Simulation summary

formula; symmetry; system; theory; remark; result
amorphous In-Ga oxide (In:Ga = 2:1); -; O atom (bonded to 2 In and 1 Ga at 1.86 to 2.23 Å), defect-free, quenched sample 6; DFT (r2SCAN); "such values missed their lab check; a learned potential made the glass"; "C_Q(¹⁷O) 5.53 MHz; EFG asymmetry parameter η 0.20"
reaction Al(hfac)Cl2* → AlCl2* + hfac* on Al/Cu-terminated η2-CuAl(001) (axes b < c < a); -; hfac: hexafluoroacetylacetonate; harmonic transition-state theory on RPBE//rev-vdW-DF2; -; "log₁₀ of the forward rate constant kf (s⁻¹) at 200 °C 1.5; log₁₀ of the forward rate constant kf (s⁻¹) at 300 °C 3.7; log₁₀ of the forward rate constant kf (s⁻¹) at 400 °C 5.2; 300 °C reverse rate constant per site at unit coverages, log10(k/s⁻¹) 7.7; log10 of the reaction probability per gas-surface collision at 300 °C -6.0"
pristine (110) facet of rutile-phase GeO2; -; etch step CH3F(g) → CH3 (on 1 O) + F (on 1 Ge) (CH3F breaking its C-F bond), 1.07 nm² cell; transition-state theory on RPBE//r2SCAN+rVV10; "not checked against measurements; sensitive to the slab's thickness"; "log10 of the reaction rate per free site in s⁻¹ from the gas phase at 1 Torr and 25 °C -23.9; log10 of the reaction rate per free site in s⁻¹ from the gas phase at 1 Torr and 250 °C -12.7; log10 of the reaction rate per free site in s⁻¹ from the gas phase at 1 Torr and 600 °C -6.5"
Hf(NH2)Br(a) → HfBr(a) + NH2(a), HfN(100), Hf/N termination; -; -; RPBE//rev-vdW-DF2; this method puts whole depositions too far uphill; energy change of the surface reaction, each species adsorbed on its own 1.38 eV
SiH3Cl* → SiH3* + Cl* step on CsCl-type RuSi(110) with Ru/Si termination and a CO precoverage of 6.2 nm⁻²; -; 0.97 nm² cell; RPBE//rev-vdW-DF2; "not checked against measurements; it may split as it lands; the surface itself rearranges"; energy change of the surface reaction, each species adsorbed on its own 0.07 eV
wurtzite GaN; P63mc; B on Ga's site next to a vacancy of Ga, charge 0, C1 symmetry, local vibrational mode: the 5th highest of 6, in a phonon gap; DFT (r2SCAN); "its lab check passed, but had no case like this; the ground state's spin is unsure"; ¹¹B→¹⁰B isotope shift of the harmonic frequency for the defect's B atom 4.6 1/cm
elementary step *N2H4 → 2 *NH2 on Mo(110) in the presence of 1.1 preadsorbed C6H6 species per nm²; -; 1.75 nm² cell; harmonic transition-state theory on rev-vdW-DF2; this method missed its lab check on clean surfaces' barriers; "log₁₀ of the forward rate constant kf (s⁻¹) at 200 °C 9.8; log₁₀ of the forward rate constant kf (s⁻¹) at 300 °C 10.5; log₁₀ of the forward rate constant kf (s⁻¹) at 400 °C 10.9; 300 °C reverse rate constant per site at unit coverages, log10(k/s⁻¹) -14.4"
β-PbF2(111) slab; -; reaction Pb* + F* + Zn(C2H5)2(g) → Pb(C2H5)* + ZnF(C2H5)(g) at a top Pb atom (originally bonded to 7 F), 1.35 nm² cell; HSE06-D3(BJ)//r2SCAN+rVV10; "not checked against measurements; may include a rearrangement of the surface"; ΔE_uptake of the ligand 1.37 eV